Crystal, Symmetry, Case, Theory, Remark, Result
BiSbSe2Te, R3m, "sheet, 3 layers", r2SCAN+D4, doubtful, ionisation energy 5.34 eV
GaAlO3, R32, "N substituting for O (site 1 of 2), 1 in 24", GGA-PBEsol, -, substitution energy E_sub 5.12 eV
ordered Cd0.5Hg0.5Se0.25Te0.75, R3m, "Sb_Hg center (next to 4 Te), 1 out of 8", PBE+D3, doubtful: it includes the strain energy of another functional's geometry, substitution energy E_sub 1.09 eV
TiVO4, Cmmm, -, PET-OMat-S (machine-learned potential), -, volume 10.5 Å³/atom
delta-WN, P-6m2, "(11-20) surface, 4.3 Å film", GGA-PBE, doubtful: it includes the strain energy of another functional's geometry, surface energy σ 1.88 J/m²
ordered CdSe0.2Te0.8, Cm, "Mn_Cd center (site 1 of 5), 1 out of 15", GGA-PBEsol, -, total magnetization of the cell 5 μ_B; maximum site-projected spin moment 4.181 μ_B
CoCuSi2, -, "(010)-cut slab, about 11 Å thick, orientation given in the ordered crystal's axes, with gold in place of the outermost copper", GGA-PBE, -, theoretical energy band gap 0.00 eV
CuSSeZn, P3m1, "(11-20) surface plane, 7.6 Å thin film", GGA-PBE, -, surface energy σ 0.38 J/m²
argutite (GeO2), -, "(001) surface plane, 5.8 Å thin film", GGA-PBEsol, doubtful, separation of the film's two opposite outermost atomic planes 5.818 Å
ordered TiAl0.5Ga0.5O3, R3, -, MACE-MPA-0 (machine-learned potential), -, volume 10.1 Å³/atom
HfTiSi4, Amm2, "neutral Si vacancy (site 3 of 4), 30-atom cell, from the pure elements", revTPSS, doubtful: it includes the strain energy of another functional's geometry, E_f 1.88 eV
ordered Sb2SeS0.5Te1.5, Cm, -, rSCAN, doubtful: it includes the strain energy of another functional's geometry, formation energy from the elements 0.07 eV per atom
rhombohedral NaNbO3, R3c, "(11-20) surface plane, 5.5 Å thin film", MACE-MPA-0 (machine-learned potential), -, surface energy σ 0.65 J/m²
As2Te3, C2/m, "sheet, 2 layers", HSE06, -, ionisation energy 5.00 eV
O3SnZn, C2/m, "(100) surface plane, 6.3 Å thin film", GGA-PBE, -, surface energy σ 0.55 J/m²
HfN4Nb2Ta, P3m1, "(11-20) surface plane, 4.5 Å thin film", PET-MAD-S 1.6 (machine-learned potential), -, surface energy σ 2.73 J/m²